First-principles data

| crystal | space group | case | functional | result |
|---|---|---|---|---|
| Ag6TiV2F18 | No. 1 | - | DFT-r2SCAN | magnetic moment 0.07 μB/atom |
| CuF2 | - | sheet, on the lattice of AgF2 | rSCAN | theoretical band gap 0.96 eV |